First-principles data

With DFT (r2SCAN), we obtain for monoclinic KH2PO4 [P21] an electron mass (at 10° from a) of 0.54 m_e and an electron mass (across that direction) of 0.52 m_e.

With r²SCAN+U, we obtain for LiNiAcF6 [P312] an electron mass (in the ab plane) of 36 m_e and an electron mass (along c) of 14 m_e.